compound & space group & method & remark & E$_{mix}$ (ref. Ge$_3$N$_4$ and Si$_3$N$_4$, both I-43d) [meV/atom] \\
\hline
Si$_3$Ge$_3$N$_8$ & C2 & PBE+D3(BJ) & doubtful: it includes the strain energy of another functional's geometry & 2.790 \\
Si$_5$GeN$_8$ & I-4 & r2SCAN+rVV10 & doubtful: it includes the strain energy of another functional's geometry & 5.318 \\